compound; system; theory; remark; result
HfF4(100); "ligand transfer F* + SiCl4 → Cl* + SiFCl3, which hands Cl to a top Hf atom (originally bonded to 6 F; already with 2 Cl in place of as many F), 1.52 nm^2 surface supercell"; ωB97M-V//r2SCAN+rVV10; not checked against measurements; adsorption energy of the reactant in the initial state, negative when bound -0.39 eV
β-Si3N4(0001) with 6.0 NH2 and 6.0 NH per nm²; "reaction N-InMe(NH2)* + NH3 → N-In(NH2)2* + CH4 (co-reactant's ligand exchange; following N-H* + InMe3 → N-InMe2* + CH4 and then N-InMe2* + NH3 → N-InMe(NH2)* + CH4; the grafted In is bonded to one N and two NH2 of the surface), 1.50 nm² cell"; HSE06-D3(BJ)//r2SCAN+rVV10; not checked against measurements; "pre-reaction adsorption energy (negative = energetically favorable) -0.40 eV; reaction energy from separated reactants to separated products -0.40 eV; energy change on going from infinitely separated reactants to surface-bound products, before any desorb -0.59 eV; gaseous product desorption energy 0.19 eV"
Ge(100)(2×1) with two Cl atoms per dimer (one on each Ge); "etch step (*Ge)2GeCl2 + HF(g) → (*Ge)GeCl2F + *GeH (HF breaking the Ge-Ge back bond; once the site has reacted with 1 Cl2), supercell cross-section 1.28 nm²"; r2SCAN+rVV10; "not checked against measurements; includes the strain of a crowded layer"; "energy of adsorption before reaction (negative = favourable) -0.39 eV; energy change on forming the product from the separated reactants -0.81 eV"
amorphous GaF3; ligand transfer F* + Hacac → acac* + HF, which hands acac to a top Ga atom (originally bonded to 5 F), 1.39 nm² cell; RPBE//r2SCAN+rVV10; "not checked against measurements; one site of one small amorphous model"; "adsorption energy of the reactant in the initial state, negative when bound -0.31 eV; reaction energy from the separated reactants to the separated products, in the surface's lowest form found -0.29 eV"
a-Si2N2O with coverages of 1.7 nm⁻² for NH2, 3.4 nm⁻² for OH and 3.4 nm⁻² for NH; etch step (*NH)2(*O)SiF + HF(g) → (*NH)2SiF2 + *OH (HF breaking the Si-O back bond), on the Si atom starting with Si–F (1.59 Å), Si–O (1.64 Å) and Si–N (1.69, 1.71 Å) bonds, rupture of the 1.64 Å bond, 1.18 nm² per cell; RPBE//r2SCAN+rVV10; "not checked against measurements; one patch of a glass that a learned potential made; one site of one small amorphous model; the surface is metastable, as it has a lower form"; energy of adsorption before reaction (negative = favourable) -0.57 eV
MgF2(110); ligand transfer F* + Al(C2H5)3 → C2H5* + AlF(C2H5)2, which hands C2H5 to a top Mg atom (originally bonded to 5 F), 1.58 nm^2 surface supercell; r2SCAN+rVV10; not checked against measurements; "adsorption energy of the reactant in the initial state, negative when bound -1.91 eV; reaction energy from the separated reactants to the separated products 1.67 eV; E(adsorbed products) − E(separated reactants) -1.15 eV; E_des of the gaseous product 2.83 eV; reaction energy from the separated reactants to the separated products, in the surface's lowest form found 1.37 eV"
LiF(100); ligand transfer F* + SiH4 → H* + SiH3F, which hands H to a top Li atom (originally bonded to 5 F), 1.18 nm^2 surface supercell; HSE06-D3(BJ)//r2SCAN+rVV10; not checked against measurements; "adsorption energy of the reactant in the initial state, negative when bound -0.35 eV; reaction energy from the separated reactants to the separated products, in the surface's lowest form found 1.44 eV"
clean (110) face of GaAs; "reaction AsH3(g) → AsH2* + H* (dissociative adsorption; AsH2 goes to the Al atom and H to the As atom) at two bonded surface atoms (bare Al and bare As), periodic surface cell, 1.35 nm²"; HSE06-D3(BJ)//r2SCAN+rVV10; not checked against measurements; "ΔE_ads before reaction (negative if bound) -1.01 eV; E(product) − E(separated reactants) -0.51 eV; reaction energy at the most stable site found, from separated reactants to product -1.10 eV"
Si(100)-(2×1), with one Br on each dimer atom; "etch step (*Si)2SiBr2 + H2O(g) → (*Si)SiBr2(OH) + *SiH (H2O breaking the Si-Si back bond; once the site has reacted with 1 Br2), 1.18 nm² cell"; rev-vdW-DF2//r2SCAN+rVV10; "not checked against measurements; includes the strain of a crowded layer; one ligand starts as a bridge to another atom"; "energy of adsorption before reaction (negative = favourable) -0.20 eV; reaction energy from separated reactants to product at the most favorable site found -1.34 eV"
pristine hexagonal La2O3(0001); ligand transfer O* + SOCl2 → O-SOCl* + Cl*, which hands Cl to a top La atom (originally bonded to 6 O), 1.20 nm^2 surface supercell; HSE06-D3(BJ)//r2SCAN+rVV10; not checked against measurements; "adsorption energy of the reactant in the initial state, negative when bound -1.18 eV; energy of the product relative to the separated reactants -2.82 eV"
clean InAs(111)B-2×2; reaction H2(g) → H* + H* (dissociative adsorption) at two atoms of one trimer (bare As and bare As), 1.92 nm² cell; HSE06-D3(BJ)//r2SCAN+rVV10; not checked against measurements; "ΔE_ads before reaction (negative if bound) -0.06 eV; E(product) − E(separated reactants) 0.05 eV"
clean (110) face of GaAs; "reaction Te(C2H5)2(g) → TeC2H5* + C2H5* (dissociative adsorption; TeC2H5 goes to the Ga atom and C2H5 to the As atom) at two bonded surface atoms (bare Ga and bare As), periodic surface cell, 1.35 nm²"; ωB97M-V//r2SCAN+rVV10; not checked against measurements; "ΔE_ads before reaction (negative if bound) -1.40 eV; E(product) − E(separated reactants) -1.65 eV"
otherwise H-covered diamond(110); "reaction C2H2(g) → C2H2* (addition to dangling bonds; one C atom bonds to the bare site) at a bare C atom, next to one H-capped C atom, supercell area 1.07 nm²"; RPBE//r2SCAN+rVV10; not checked against measurements; "pre-reaction adsorption energy (negative = energetically favorable) 0.03 eV; E(product) − E(separated reactants) 0.34 eV"
clean (110) face of GaSb; "reaction Sb(CH3)3(g) → Sb(CH3)2* + CH3* (dissociative adsorption; Sb(CH3)2 goes to the Sb atom and CH3 to the Ga atom) at two bonded surface atoms (bare Ga and bare Sb), periodic surface cell, 1.58 nm²"; rev-vdW-DF2//r2SCAN+rVV10; not checked against measurements; "ΔE_ads before reaction (negative if bound) -0.85 eV; E(product) − E(separated reactants) -1.13 eV"
bixbyite In2O3(111) ALD starting surface with 3.4 bridging hydroxyls (OH) per nm²; "reaction O-ZnCl* + H2O → O-Zn(OH)* + HCl (co-reactant's ligand exchange; following O-H* + ZnCl2 → O-ZnCl* + HCl; the grafted Zn is bonded to one O and one OH of the surface), periodic surface cell, 1.78 nm²"; RPBE//r2SCAN+rVV10; not checked against measurements; "ΔE_ads before reaction (negative if bound) -0.69 eV; reaction energy from separated reactants to separated products 1.01 eV; ΔE_rxn from the separated reactants to the separated products, at the most favourable site found 1.02 eV"
bare RuAl(110); etch step CH3Cl(g) → CH3 (on 1 Al and 2 Ru) + Cl (on 2 Ru) (CH3Cl breaking its C-Cl bond), 1.00 nm² cell; rev-vdW-DF2//r2SCAN+rVV10; "not checked against measurements; its electronic state is in doubt; r2SCAN+rVV10's magnetism here may be an artefact"; "adsorption energy of the reactant in the initial state, negative when bound -0.68 eV; energy of the product relative to the separated reactants -2.13 eV"
clean (10-10) face of GaN; "reaction B(C2H5)3(g) → B(C2H5)2* + C2H5* (dissociative adsorption; B(C2H5)2 goes to the N atom and C2H5 to the Ga atom) at two top atoms that face each other across a trough (bare Ga and bare N), periodic surface cell, 1.32 nm²"; ωB97M-V//r2SCAN+rVV10; not checked against measurements; "ΔE_ads before reaction (negative if bound) -1.68 eV; E(product) − E(separated reactants) -2.03 eV"
α-cristobalite SiO2(101) with 4.9 × 10¹⁴ F atoms per cm²; "etch step (*O)SiF3 + F(g) → *O• + SiF4(g) (F• breaking the last Si-O back bond, from the Si side; once the site has reacted with 2 HF), 1.63 nm^2 surface supercell"; rev-vdW-DF2//r2SCAN+rVV10; not checked against measurements; "adsorption energy of the reactant in the initial state, negative when bound -0.25 eV; reaction energy from the separated reactants to the separated products -1.04 eV; E(adsorbed products) − E(separated reactants) -1.36 eV; E_des of the gaseous product 0.32 eV"
H-terminated Ge(001)-(2×1); "reaction SiH4(g) + H* → SiH3* + H2(g) (exchange with a surface group; the molecule's Si atom gives one of its own H atoms to the leaving group, and takes the surface's) at a surface Sn atom next to Ge, periodic surface cell, 2.56 nm²"; ωB97M-V//r2SCAN+rVV10; not checked against measurements; "ΔE_ads before reaction (negative if bound) -0.26 eV; reaction energy from separated reactants to separated products -0.27 eV; reaction energy excluding product desorption (separated reactants to adsorbed products) -0.34 eV; product desorption energy 0.08 eV"
Si(001)-(2×1) with H on the surrounding sites and one subsurface P atom right under the reaction site; reaction SiH2Cl2(g) → SiH2Cl* + Cl* (dissociative adsorption) at the two atoms of one dimer (bare Si and bare Si), periodic surface cell, 2.36 nm²; RPBE//r2SCAN+rVV10; not checked against measurements; ΔE_ads before reaction (negative if bound) 0.29 eV
Si0.5Ge0.5(100)-(2×1), with one F on each dimer atom; etch step F2(g) → F (on a further Si) + F (on the site's neighbour Ge and a further Ge), with the surface's Ge-Ge parted (the first reaction of F2 near the Si-Ge back bond of (*Ge)2(*GeF)SiF), at a site with one Si that starts bonded to F at 1.59, Ge at 2.38, Ge at 2.39 and Ge at 2.46 Å, 1.22 nm² cell; rev-vdW-DF2//r2SCAN+rVV10; "not checked against measurements; one random arrangement of the alloy"; "energy of adsorption before reaction (negative = favourable) -0.16 eV; energy change on forming the product from the separated reactants -5.15 eV"
ZnF2(110) + 1 ZnF2 unit; ligand transfer F* + BCl3 → Cl* + BFCl2, which hands Cl to the added Zn atom (originally bonded to 5 F), 1.65 nm^2 surface supercell; RPBE//r2SCAN+rVV10; not checked against measurements; "adsorption energy of the reactant in the initial state, negative when bound -0.41 eV; E(adsorbed products) − E(separated reactants) -0.87 eV; reaction energy from the separated reactants to the separated products, in the surface's lowest form found -0.87 eV"
α-AlF3(01-12) at its sixfold site; ligand transfer F* + SOCl2 → Cl* + SOFCl, which hands Cl to a top Al atom (originally bonded to 6 F), 1.92 nm² cell; RPBE//r2SCAN+rVV10; not checked against measurements; "adsorption energy of the reactant in the initial state, negative when bound -0.41 eV; reaction energy from the separated reactants to the separated products 0.43 eV; E(adsorbed products) − E(separated reactants) 0.35 eV; E_des of the gaseous product 0.08 eV"
InF3(01-12); "ligand transfer F* + TiCl4 → Cl* + TiFCl3, which hands Cl to a top In atom (originally bonded to 6 F; already with 2 Cl in place of as many F), 1.17 nm^2 surface supercell"; rev-vdW-DF2//r2SCAN+rVV10; not checked against measurements; adsorption energy of the reactant in the initial state, negative when bound -1.51 eV
F-terminated α-Al2O3(0001) (15.3 F/nm²); ligand transfer F* + Ga(NMe2)3 → NMe2* + GaF(NMe2)2, which hands NMe2 to a top Al atom (originally bonded to 3 O and 3 F), 1.37 nm^2 surface supercell; ωB97M-V//r2SCAN+rVV10; not checked against measurements; "adsorption energy of the reactant in the initial state, negative when bound -0.72 eV; reaction energy from the separated reactants to the separated products, in the surface's lowest form found 1.17 eV"
OH-covered a-Ta2O5 with 4.7 OH nm⁻²; "reaction O-AlMe(OiPr)* + H2O → O-Al(OH)(OiPr)* + CH4 (co-reactant's ligand exchange; following O-H* + AlMe2(OiPr) → O-AlMe(OiPr)* + CH4; the grafted Al is bonded to one O and one OH of the surface), periodic surface cell, 1.27 nm²"; RPBE//r2SCAN+rVV10; "not checked against measurements; one patch of a glass that a learned potential made"; "ΔE_ads before reaction (negative if bound) -0.28 eV; reaction energy from separated reactants to separated products -1.31 eV; ΔE_rxn from the separated reactants to the separated products, at the most favourable site found -1.38 eV; reaction energy excluding product desorption (separated reactants to adsorbed products) -1.13 eV; product desorption energy -0.18 eV"
clean Nb(110); reaction WCl5 → WCl4* + Cl* (dissociative adsorption), periodic surface cell, 1.23 nm²; RPBE//r2SCAN+rVV10; not checked against measurements; ΔE_ads before reaction (negative if bound) -4.90 eV
hydroxylated m-HfO2(-111), OH_t = 2.3 nm⁻² and OH_br = 2.3 nm⁻² (t = terminal, br = bridging); reaction O-H* + ZrCp(NMe2)3 → O-Zr(C5H5)(NMe2)2* + HNMe2 (first ligand exchange), periodic surface cell, 1.31 nm²; HSE06-D3(BJ)//r2SCAN+rVV10; not checked against measurements; "ΔE_ads before reaction (negative if bound) -1.62 eV; reaction energy from separated reactants to separated products -1.15 eV; ΔE_rxn from the separated reactants to the separated products, at the most favourable site found -3.43 eV; reaction energy excluding product desorption (separated reactants to adsorbed products) -1.95 eV; product desorption energy 0.80 eV"
H-terminated InN(000-1); "reaction Ga(C2H5)3(g) + H* → Ga(C2H5)2* + C2H6(g) (exchange with a surface group; the molecule's C atom bonds to the surface group's H atom, and the rest of the molecule stays on the surface) at a surface N atom, 3/4 ML H, 1.30 nm² supercell"; HSE06-D3(BJ)//r2SCAN+rVV10; not checked against measurements; "ΔE_ads before reaction (negative if bound) -2.18 eV; reaction energy from separated reactants to separated products -1.02 eV; reaction energy excluding product desorption (separated reactants to adsorbed products) -1.38 eV; product desorption energy 0.36 eV"
clean Cu(110); etch step CHF3(g) → CHF2 (on 2 Cu) + F (on 2 Cu) (CHF3 breaking its C-F bond), 1.08 nm^2 surface supercell; rev-vdW-DF2//r2SCAN+rVV10; not checked against measurements; "adsorption energy of the reactant in the initial state, negative when bound -0.13 eV; energy of the product relative to the separated reactants -0.26 eV"
(100) surface of β-ZrF4; ligand transfer F* + In(CH3)3 → CH3* + InF(CH3)2, which hands CH3 to a top Zr atom (originally bonded to 6 F), 1.54 nm^2 surface supercell; HSE06-D3(BJ)//r2SCAN+rVV10; not checked against measurements; "adsorption energy of the reactant in the initial state, negative when bound -1.09 eV; reaction energy from the separated reactants to the separated products 1.05 eV; E(adsorbed products) − E(separated reactants) -0.79 eV; E_des of the gaseous product 1.84 eV"
Y2O3(111) (bixbyite, hydroxylated, 3.1 bridging OH per nm²); reaction OH* + N2H4 → NHNH2* + H2O (surface group's replacement), slab area 1.94 nm² per cell; HSE06-D3(BJ)//r2SCAN+rVV10; not checked against measurements; "pre-reaction adsorption energy (negative = energetically favorable) -1.29 eV; reaction energy from separated reactants to separated products 0.28 eV; energy of the separated products relative to the separated reactants for the best site identified 0.13 eV; energy change on going from infinitely separated reactants to surface-bound products, before any desorb -0.49 eV; gaseous product desorption energy 0.78 eV"